Simulation summary

compound, case, theory, remark, result
atomic N on the Si-terminated C54-TiSi2(111) surface, "axes a < b < c, 1.5 N atoms/nm², most stable site", BEEF-vdW on rescaled rev-vdW-DF2 geometries, the same calculation in rev-vdW-DF2 missed its lab check on pure metals; the clean surface is partly reconstructed, nitrogen adsorption energy ΔE_ads referenced to NH3(g) − 3/2 H2(g) (negative values are exothermic) -0.26 eV
NbBr5* + Si* -> NbBr4* + SiBr* step on the Si-terminated NbSi2(10-12) slab, -, rev-vdW-DF2, further bonds break past the saddle, niobium-bromine distance in the activated complex (bond being broken) 3.48 angstrom; forming Br-Si bond distance at the TS 3.39 angstrom; TS imaginary mode frequency with a frozen slab (absolute value) 29 cm-1; Bader charge on the adsorbate in the transition state (net) -1.39 e; zero-point energy contribution to the forward activation barrier -0.01 eV
"Mo_Si in TaSi2(10-12) (Si termination, depth 0.4 Å)", -, r2SCAN+rVV10 on rescaled rev-vdW-DF2 geometries, the same calculation in rev-vdW-DF2 missed its lab check on pure metals, Mo_Si defect formation energy with chemical potentials from solid Mo and solid Si 2.31 eV; energy change on moving the impurity to this site from an equivalent site 4.2 Å below the surface 0.08 eV
(-2 2 7)/(-5 5 3) asymmetric [110] tilt boundary with a misorientation of 45.0° in CsCl-structured NiAl, -, LAK + Landauer transport, the same calculation in r2SCAN missed its lab check on pure metals' clean boundaries, "RA product 0.916 fΩ m²; average electron reflection coefficient, incident from the (-2 2 7) grain 47.1 %; average electron reflection coefficient, incident from the (-5 5 3) grain 50.2 %; Landauer conductance per unit cross-sectional area 0.5312 ×10¹⁵ S/m²"
dissociation of adsorbed CH2NH2 into adsorbed CH2NH and adsorbed H on the Ru/Si-terminated (110) surface of CsCl-type RuSi, -, optB88-vdW//rev-vdW-DF2, not checked against measurements, ΔE_rxn (species adsorbed separately) 0.30 eV
gas-phase reaction ZrF4 + H2S → ZrF3(SH) + HF, -, ωB97M-V//PBE0-D3(BJ), not checked against measurements; the saddle lies below the separated products; the barrier from the reactants' complex may be much higher, "single-step enthalpy of the transition state relative to separated reactants at 298 K 54.9 kJ mol⁻¹; apparent Gibbs free energy barrier of the single step at 298 K and 1 bar, relative to infinitely separated reactants 94 kJ mol⁻¹; apparent Gibbs free energy barrier of the single step at 500 K and 1 bar, relative to infinitely separated reactants 122 kJ mol⁻¹; apparent Gibbs free energy barrier of the single step at 700 K and 1 bar, relative to infinitely separated reactants 149 kJ mol⁻¹"
otherwise H-terminated Ge(110), "reaction H2S(g) → SH* + H* (dissociative adsorption) at two bonded surface atoms (bare Ge and bare Ge), 1.36 nm² cell", HSE06-D3(BJ)//r2SCAN+rVV10 with a ωB97M-V cluster correction, not checked against measurements, "pre-reaction adsorption energy, negative when bound -0.76 eV; reaction energy from separated reactants to product -1.93 eV"
InGaZnO4 in a low-density amorphous state at 4.75 g/cm³, "Ga atom (with a share of the trapped electrons; neighbours O at 1.80 and 1.93 Å; nearest metal In at 2.66 Å; 1.65 Å from the defect) at an O vacancy holding one H (charge -1; as H on metal; the missing O was bonded to 1 In and 2 Ga; nearest metals Ga at 1.6 Å, Ga at 1.8 Å, In at 2.3 Å, Zn at 3.2 Å and Zn at 3.2 Å)", DFT-r2SCAN, "not checked against measurements; a learned potential made the glass; metals trap two of the electrons, and in HSE06 such forms are almost never as stable as charge +1; without the cell's charged background, about 0.2 eV higher per unit of positive charge; with the core hole its sign may differ", "initial-state ΔBE(Ga 1s) vs. the Ga mean in the defect-free film 0.49 eV; Ga 1s binding energy shift without final-state effects, relative to the same atom in the absence of the defect 0.37 eV"
bare ruthenium(0001), "reaction [CHO2]* + Ru(EtCp)2 → EtCp* + [CHO2]Ru(EtCp)* (Ru(EtCp)2 = bis(ethylcyclopentadienyl)ruthenium) at a full inhibitor layer of HCOOH (bound by HCOOH → CHO2* + ½ H2; 7.6 per nm²), 1.57 nm² cell, gas at 10 Pa", transition-state theory on optB88-vdW//r2SCAN+rVV10, "not checked against measurements; from a constrained structure, not a true saddle; its electronic state is in doubt; the final products' energy is unknown; with estimated vibrations", "log10 of the net rate per site in s⁻¹ at 150 °C, ignoring competing reactions -46.9; log10 of the net rate per site in s⁻¹ at 250 °C, ignoring competing reactions -38.2; log10 of the net rate per site in s⁻¹ at 350 °C, ignoring competing reactions -32.3"
BF(OH)2 → B(OH)2 + F (gas phase), -, r2SCAN-D4//ωB97X-D3(BJ), not checked against measurements, energy required to break the bond at T = 0 K 7.04 eV
interstitial C at the metastable form of the coincidence interface of C54 TiSi2(001) with N-terminated TiN(111), "one solute atom per 1.38 nm², matched at 7:19 surface cells, rotated by 4.2°, TiN strained by -3.1% and -3.6%, with a the shortest axis and c the longest", DFT-PBEsol, "not checked against measurements; an idealized interface, with no sites tried inside the TiN; the clean interface may be only metastable", "minimum segregation energy over all sites, referenced to an interstitial site in bulk TiSi2 (negative = attractive) -1.90 eV"
an O vacancy near the interface of monoclinic HfO2(001) on amorphous SiO2, "2.2 Å into the amorphous SiO2 from interface 1, total charge +1, reaction: among the atoms of Si-H-Si, a step that breaks Hf-O, Hf-O, Si-O, Si-O and Si-H and forms Si-Si and O-H", r2SCAN + transition-state theory with a kT/h prefactor, one path at one site in one model; a more direct path may be much lower; may include a change elsewhere in the stack; not checked against measurements, "order of magnitude, log10(k/s⁻¹), of the forward rate with zero-point vibrational energy correction at 125 °C -29.1; order of magnitude, log10(k/s⁻¹), of the forward rate with zero-point vibrational energy correction at 400 °C -11.7"
a-SiO2 with an OH site density of 4.1 sites/nm², "reaction O-H* + Ru(dmpd)2 → O-Ru(dmpd)* + Hdmpd (Ru(dmpd)2 = bis(2,4-dimethylpentadienyl)ruthenium) at a full inhibitor layer of (dimethylamino)trimethylsilane (bound by SiMe3(NMe2) + H* → SiC3H9* + C2H7N; 2.8 per nm²), less one molecule per cell,, 1.45 nm² cell, gas at 10 Pa", transition-state theory on ωB97M-V//r2SCAN+rVV10, not checked against measurements; one patch of a glass that a learned potential made; the slab has a lower form; with estimated vibrations, Arrhenius activation energy of the surface reaction starting from the adsorbed state at 250 °C 1.36 eV; log10 of the forward rate constant from the adsorbed state (s⁻¹) at 250 °C 0.7; log10(k_rev/s⁻¹) at 250 °C 9.3; decadic logarithm of the reaction probability per incident molecule at 250 °C -11.1
heavily F-doped ZnO (P6₃mc) at a doping level of 5.9×10²⁰ cm⁻³ (1.39% of O replaced), "periodic array of neutral dopants, at the undoped r2SCAN lattice, no spin-orbit coupling", DFT-r2SCAN, the same calculation in HSE06 missed its lab check, "calculated energy gap change of the dopant-free host with an equal number of excess electrons in a homogeneous neutralizing background -0.012 eV; optical band gap widening (undoped host, same electron concentration, jellium background) 0.947 eV; electron effective mass from the plasma frequency (undoped host in jellium, same n) 0.395 m_e; bare free-carrier plasmon energy of the impurity-free host with the same number of added electrons in jellium 1.43 eV"
an O vacancy near the interface of amorphous Al2O3 on amorphous InGaZn4O7, "2.2 Å into the amorphous InGaZn4O7 from interface 1, total charge +1, reaction: H in the O vacancy → the vacancy + H on a nearby anion", r2SCAN + transition-state theory with a kT/h prefactor, one path at one site in one model; not checked against measurements, "order of magnitude, log10(k/s⁻¹), of the forward rate with zero-point vibrational energy correction at 125 °C -5.6; order of magnitude, log10(k/s⁻¹), of the forward rate with zero-point vibrational energy correction at 400 °C 2.2; log10 of the ZPE-corrected reverse rate constant in s⁻¹ at 125 °C -4.4; log10 of the ZPE-corrected reverse rate constant in s⁻¹ at 400 °C 2.9"
porous organosilicate glass (SiCOH) with two methyl groups to three Si (modelled as Si27C18O45H54), "one H2O molecule, at one cell's bottleneck, centred 2.62 Å from the nearest atom of the undisturbed glass, closest contact H to H 2.50 Å", r2SCAN+rVV10, "this method missed its lab check on average over such films; the glass is a bond-switching model; one of the path's saddles is unconfirmed, so the barrier may be too low", "E_a for permeation (highest transition state on the easiest route through the glass vs. the free gas) -0.26 eV; overall diffusion barrier along the optimal minimum-energy path (MEP) through the glass, referenced to the lowest-energy site 0.27 eV; ΔE_ZPE for the barrier to permeation 0.03 eV"